Computed values

Formula & Space group & Functional & Volume [Å³ per atom] \\
\hline
MgLa2PtO6 & P21/c & DFT-HSE06 & 12 \\